Simulation summary

A Zn atom (bonded to 4 O at 1.92 to 2.02 Å) in low-density a-InGaZnO4 model with ρ = 4.75 g·cm⁻³ (defect-free, quenched sample 3) was studied in r²SCAN with semicore states (remark: such values missed their lab check; a learned potential made the glass), where its ⁶⁷Zn NMR quadrupolar coupling parameter C_Q equals -21.1 MHz.